[PBEsol] copper at a coherent Σ3 (111)[1-10] twin boundary in face-centered cubic rhodium, 1.33 solute atoms per nm² (remark: the same calculation in r2SCAN missed its lab check): most negative segregation energy among the sites, from the most stable site in bulk Rh (negative = attractive) = -0.11 eV